We ran r2SCAN+rVV10 on Sr2LaPaS6 [R3] and found that its energy separation between the two highest valence bands is 0.01 eV.
When Cs2PdCrS4 [Fddd] is calculated with r2SCAN+rVV10, the energy separation between the two highest valence bands is 0.03 eV.
When Li2ZrWN4 [Pmn21] is calculated with r2SCAN, the energy separation between the two highest valence bands is 0.00 eV.
When alpha-Bi5O7I is calculated with r2SCAN+rVV10, the energy separation between the two highest valence bands is 0.02 eV.
We ran r2SCAN on BiPd2F11 [I4/mcm] and found that its energy separation between the two highest valence bands is 0.09 eV.
When C16H14BrNO2 [P21] is calculated with r2SCAN+rVV10, the energy separation between the two highest valence bands is 0.00 eV.
We ran r2SCAN on Sr(AsF6)(BF4) [Pnma] and found that its energy separation between the two highest valence bands is 0.00 eV.
We ran r2SCAN+rVV10 on PbSn2GeTe4 [P2/m] and found that its energy separation between the two highest valence bands is 0.25 eV.
When C6H9N5Pd [P-1] is calculated with r2SCAN+rVV10, the energy separation between the two highest valence bands is 0.50 eV.
When RbBCl4 [P-421c] is calculated with r2SCAN+rVV10, the energy separation between the two highest valence bands is 0.00 eV.
We ran r2SCAN on HfRuTe [F-43m] and found that its energy separation between the two highest valence bands is 0.00 eV.
We ran r2SCAN+rVV10 on SrZrCl6 [R-3] and found that its energy separation between the two highest valence bands is 0.00 eV.
When RbK2AgF4 [Cmcm] is calculated with r2SCAN, the energy separation between the two highest valence bands is 0.00 eV.
We ran r2SCAN+rVV10 on K2LiTmCl6 [P21/c] and found that its energy separation between the two highest valence bands is 0.00 eV.
We ran r2SCAN on SrZr(AsO4)2 [C2/m] and found that its energy separation between the two highest valence bands is 0.20 eV.
We ran r2SCAN on SrNb2O6 [Pbam] and found that its energy separation between the two highest valence bands is 0.00 eV.
We ran r2SCAN on PrB2O4Cl [P-1] and found that its energy separation between the two highest valence bands is 0.38 eV.
When Bi6O7Cl3F [Pnma] is calculated with r2SCAN, the energy separation between the two highest valence bands is 0.00 eV.
When Ba11Cd6Sb12 [C2/m] is calculated with r2SCAN+rVV10, the energy separation between the two highest valence bands is 0.07 eV.
When Fr2KGaCl6 [Fm-3m] is calculated with r2SCAN+rVV10, the energy separation between the two highest valence bands is 0.00 eV.
When C8H9NO4S [P-1] is calculated with r2SCAN+rVV10, the energy separation between the two highest valence bands is 0.14 eV.
When CsBeAuS2 [Cmme] is calculated with r2SCAN+rVV10, the energy separation between the two highest valence bands is 1.68 eV.
When YAuSe2 [Pmn21] is calculated with r2SCAN+rVV10, the energy separation between the two highest valence bands is 0.33 eV.
When Ag2Mg(CO3)2 [C2/m] is calculated with r2SCAN, the energy separation between the two highest valence bands is 0.01 eV.